According to r²SCAN, the (001) surface of MgTiZn2 (P4/mmm) (ending in half a plane of MgTi over 2 Zn) has a surface energy per unit area of 1.6 J m-2. At the r²SCAN level, a (101) slab of LaIn2 (Imma) (top layer 2 In, then La) shows a work function φ of 4.3 eV.